| Crystal | Space group | Theory | Result |
|---|---|---|---|
| Au3GeBi2 | Imm2 | r2SCAN | theoretical band gap 0.00 eV |
| Sc4RuPd2Sn | No. 166 | r2SCAN | quadrupole coupling size (Pd) 22.0 MHz; highest NQR line (Pd) 6.61 MHz; field gradient Vzz (Sn) -0.09 ×10²¹ V/m²; field gradient's asymmetry (Sn) 0.00 |